| crystal | symmetry | system | functional | remark | result |
|---|---|---|---|---|---|
| tetragonal CrB | - | - | r2SCAN+rVV10 | - | electronic density of states near the Fermi level (within about 0.2 eV) 0.480 states/eV per atom |
| AlFe | Pm3̄m, #221 | (110) facet, 4.1 Å thick | DFT-PBE | - | electronic density of states near the Fermi level (within about 0.2 eV) 0.985 states/eV per atom; spin polarization P close to the Fermi level -47.16 %; maximum local spin moment 2.253 μ_B |
| CaSrN | P2/m, #10 | (110) facet, 6.3 Å thick | DFT (r2SCAN) | - | electronic density of states near the Fermi level (within about 0.2 eV) 0.373 states/eV per atom |
| NiPdFe | Imm2, #44 | (010) facet, 5.3 Å thick | DFT-PBEsol | - | electronic density of states near the Fermi level (within about 0.2 eV) 1.229 states/eV per atom; spin polarization P close to the Fermi level -67.91 %; maximum local spin moment 3.050 μ_B |
| SnSTe | P3m1 | sheet, 5 layers | DFT (LDA) | - | electronic density of states near the Fermi level (within about 0.2 eV) 0.328 states/eV per atom |
| GaRhLi₂ | F4̄3m, #216 | (110) facet, 4.2 Å thick | DFT-PBEsol | - | electronic density of states near the Fermi level (within about 0.2 eV) 0.447 states/eV per atom |
| WGeSi | I4mm, #107 | (110) facet, 11.5 Å thick | rev-vdW-DF2 | - | electronic density of states near the Fermi level (within about 0.2 eV) 0.586 states/eV per atom |
| TiZrGe₂Si₂ | F222, #22 | - | DFT (LDA) | - | electronic density of states near the Fermi level (within about 0.2 eV) 0.354 states/eV per atom |
| AlBa₂As | - | (010) thin film, film thickness ~8 Å, plane indexed on the ordered lattice | revPBE+D3(BJ) | - | electronic density of states near the Fermi level (within about 0.2 eV) 1.000 states/eV per atom |
| NbTiCN | P4/mmm, #123 | - | DFT (r2SCAN) | - | electronic density of states near the Fermi level (within about 0.2 eV) 0.364 states/eV per atom; mean Fermi speed 7.517 10⁵ m/s |
| 1T-TiSe₂ | - | atomically thin sheet, 2-layer | DFT-PBEsol | - | electronic density of states near the Fermi level (within about 0.2 eV) 0.284 states/eV per atom |
| SbP₂ | P2₁/m, #11 | - | PBE+D3(BJ) | - | electronic density of states near the Fermi level (within about 0.2 eV) 0.381 states/eV per atom |
| PbCuLi | P6₃/mmc, #194 | (112̄0) facet, 9.3 Å thick | DFT (r2SCAN) | - | electronic density of states near the Fermi level (within about 0.2 eV) 0.442 states/eV per atom |
| WNbTe₄ | Cm, #8 | atomically thin sheet, 4-layer | PBE+D3(BJ) | - | electronic density of states near the Fermi level (within about 0.2 eV) 0.527 states/eV per atom |
| Mo₃W | R3̄m, #166 | (0001) facet, 4.6 Å thick | DFT (LDA) | doubtful | electronic density of states near the Fermi level (within about 0.2 eV) 0.711 states/eV per atom |
| ZrGe | P6₃/mmc, #194 | - | DFT-PBEsol | - | electronic density of states near the Fermi level (within about 0.2 eV) 0.364 states/eV per atom; mean Fermi speed 4.346 10⁵ m/s |
| NbTiC₂ | R3̄m, #166 | (101̄0) facet, 4.5 Å thick | DFT-PBEsol | - | electronic density of states near the Fermi level (within about 0.2 eV) 0.691 states/eV per atom |
| MoW₃Ta | Fmm2, #42 | (010) facet, 6.7 Å thick | DFT-PBEsol | - | electronic density of states near the Fermi level (within about 0.2 eV) 0.864 states/eV per atom |
| AlCu | C2/m | (001) surface, 4.3 Å film | DFT-PBE | - | electronic density of states near the Fermi level (within about 0.2 eV) 0.410 states/eV per atom |
| MgO | - | (110) thin film, about 10 Å thick, with nickel in place of the outermost magnesium | DFT-PBE | - | electronic density of states near the Fermi level (within about 0.2 eV) 0.258 states/eV per atom; spin polarization P close to the Fermi level -97.17 %; maximum local spin moment 1.499 μ_B |
| TiGeSi | F222, #22 | (110) facet, 4.2 Å thick | DFT-PBEsol | - | electronic density of states near the Fermi level (within about 0.2 eV) 0.512 states/eV per atom |
| β-SrSi₂ | I4₁/amd, #141 | (110) facet, 7.9 Å thick | DFT (r2SCAN) | - | electronic density of states near the Fermi level (within about 0.2 eV) 0.462 states/eV per atom |
| NbScS₄ | P2/m, #10 | atomically thin sheet, 1 monolayer | PBE+D3(BJ) | - | electronic density of states near the Fermi level (within about 0.2 eV) 0.103 states/eV per atom |
| PdTe₂ | - | (101̄0) thin film, about 11 Å thick, with sulfur in place of the outermost tellurium | DFT-PBE | - | electronic density of states near the Fermi level (within about 0.2 eV) 0.420 states/eV per atom |
| B2 ZnCu | - | (110) facet, 8.2 Å thick | DFT-PBE | doubtful | electronic density of states near the Fermi level (within about 0.2 eV) 0.285 states/eV per atom |
| NbSi₂ | - | (0001) thin film, about 9 Å thick, with titanium in place of the outermost niobium | DFT (r2SCAN) | - | electronic density of states near the Fermi level (within about 0.2 eV) 0.681 states/eV per atom |
| Zn₂Cu₅ | C2/m, #12 | (001) facet, 5.8 Å thick | DFT (LDA) | - | electronic density of states near the Fermi level (within about 0.2 eV) 0.279 states/eV per atom |
| alpha-Ti | P6₃/mmc, #194 | - | DFT-PBEsol | - | electronic density of states near the Fermi level (within about 0.2 eV) 1.090 states/eV per atom; mean Fermi speed 2.725 10⁵ m/s |
| SnCuO₂ | P4mm, #99 | atomically thin sheet, 3-layer | LDA+U | doubtful | electronic density of states near the Fermi level (within about 0.2 eV) 0.314 states/eV per atom |
| Mo₃WN₂ | Imm2, #44 | (100) facet, 6.3 Å thick | DFT-PBEsol | - | electronic density of states near the Fermi level (within about 0.2 eV) 0.659 states/eV per atom |
| Ga₂RuLi | - | (110) thin film, about 11 Å thick, with silicon in place of the outermost gallium | DFT-PBEsol | - | electronic density of states near the Fermi level (within about 0.2 eV) 0.432 states/eV per atom |
| TaAsBr | R3m, #160 | atomically thin sheet, 1 monolayer | PBE+D3(BJ) | - | electronic density of states near the Fermi level (within about 0.2 eV) 1.045 states/eV per atom |